| Formula | Space group | Case | Method | Remark | Result |
|---|---|---|---|---|---|
| Sn$_{3}$Sb$_{2}$Se$_{6}$ | P$\bar{3}$1m | - | r2SCAN-L | - | DOS within ~0.4 eV of E$_{F}$ 0.141 states/eV per atom |
| Al5P4As | I-4m2 | -3.6% uniaxial strain along [100] | ωB97X | doubtful: the k-mesh, or the interpolation on it, may be too coarse | calculated minimum direct band gap 7.702 eV |
| ZrAuZn | P63/mmc | - | DFT (r2SCAN) | - | ρ$_{0λ}$ along c 5.501 10⁻¹⁶ Ω m² |
| Sn$_{3}$Ge$_{2}$S$_{10}$ | P$\bar{3}$m1 | - | rVV10 | - | volume 22.3 Å³ per atom |
| Zn$_{6}$SeTe$_{5}$ | P$\bar{4}$m2 | - | PET-OMat-S (machine-learned potential) | - | ΔH$_{f}$ -0.51 eV atom⁻¹ |
| Sc3GaO | Pm-3m | - | SevenNet-l3i5 (machine-learned potential) | without LO-TO splitting | highest-frequency Γ mode without LO–TO splitting 370 cm⁻¹ |
| CaPdAu4 | Amm2 | - | DFT (PBEsol) | - | volume 19.6 Å³ per atom |
| HfTa$_{5}$C$_{6}$ | P$\bar{3}$m1 | - | DFT (r2SCAN) | - | volume 11.3 Å³ per atom |